Q: What does GGA-PBEsol give for Sn2SiGe3 (space group Cm) (remark: doubtful)?
A: The Debye temperature from elastic constants is 299.7 K.